DFT results

Q: What does r2SCAN+rVV10 give for the reaction Mo(CO)6 → Mo(CO)5* + CO on monoclinic HfO₂(001) after amination to coverages of 3.8 nm⁻² bridging NH₂ and 3.8 nm⁻² bridging OH (1.06 nm² periodic slab model) (remark: this method missed its lab check on barriers; the slab has a lower form)?
A: The activation barrier from the adsorbed state is 1.30 eV and the ETS − E(separated reactants) is 0.66 eV.

Task: estimate the transition-state theory on r2SCAN+rVV10 result for the reaction MoF6 → MoF6* (between the inhibitors) at a full inhibitor layer of ethanol (bound by EtOH → C2H5O* + ½ H2; 6.7 per nm²) on W(110) (clean surface) (1.48 nm² supercell, gas pressure 10 Pa) (remark: not checked against measurements; from a constrained structure, not a true saddle; the adsorbed precursor is ionized, so this holds only at about one per cell; the product can fall back, so it assumes a further step that takes 1 s; the top may be a constrained point on the way into the layer; with estimated vibrations).
Answer: base-10 logarithm of the per-site net rate in s⁻¹ at 250 °C, assuming no competing reactions 3.7, base-10 logarithm of the per-site net rate in s⁻¹ at 400 °C, assuming no competing reactions 2.6 and base-10 logarithm of the per-site net rate in s⁻¹ at 550 °C, assuming no competing reactions 1.4

Task: estimate the r2SCAN+rVV10 result for MoF6 adsorbed on Ru(101̄0) (clean surface) (0.92 nm² periodic slab model) (remark: r2SCAN+rVV10's magnetism here may be an artefact).
Answer: shortest Mo–Ru distance between the molecule and the surface (Mo in the molecule, Ru in the surface) 2.69 Å, shortest F–Ru distance between the molecule and the surface (F in the molecule, Ru in the surface) 2.04 Å, adsorption-induced elongation of the molecule's longest-stretched Mo-F bond 16 % and q_Bader of the adsorbed molecule -1.39 e

Task: estimate the transition-state theory on rev-vdW-DF2//r2SCAN+rVV10 result for the reaction [C4H8S]H* + RuO4 → [C4H8S]ORuO2(OH)* at a full inhibitor layer of butanethiol (bound by BuSH → C4H9S* + ½ H2; 6.1 per nm²) on Cu(111) (clean surface) (1.48 nm² supercell, gas pressure 10 Pa) (remark: not checked against measurements; an unconfirmed saddle; the adsorbed precursor is ionized, so this holds only at about one per cell; with estimated vibrations).
Answer: log10 of the first-order rate constant for reaction of the adsorbed species, in s⁻¹, at 250 °C 0.3

Task: estimate the transition-state theory on rev-vdW-DF2//r2SCAN+rVV10 result for the reaction [C7H5O2]* + Ru(tmm)(CO)3 → [C7H5O2]Ru(tmm)(CO)2* + CO (Ru(tmm)(CO)3 = tricarbonyl(trimethylenemethane)ruthenium) at a full inhibitor layer of benzoic acid (bound by PhCOOH → C7H5O2* + ½ H2; 5.6 per nm²) on TiN(100) (clean surface) (1.78 nm² supercell, gas pressure 10 Pa) (remark: not checked against measurements; a structure isn't fully relaxed; from a constrained structure, not a true saddle; its electronic state is in doubt; other bonds change too; with estimated vibrations).
Answer: log10 of the first-order rate constant for reaction of the adsorbed species, in s⁻¹, at 250 °C -141.9

Task: estimate the r2SCAN+rVV10 result for the reaction [C7H5O2]* + Ru(EtCp)2 → EtCp* + [C7H5O2]Ru(EtCp) (Ru(EtCp)2 = bis(ethylcyclopentadienyl)ruthenium) at a full inhibitor layer of benzoic acid (bound by PhCOOH + OH* → C7H5O2* + H2O; 3.4 per nm²), less one molecule per cell, on non-crystalline SiO₂ with 4.1 surface OH groups per square nanometer (1.45 nm² periodic slab model) (remark: not checked against measurements; one patch of a glass that a learned potential made; the slab has a lower form).
Answer: ΔE_rxn (separated reactants → separated products) 3.04 eV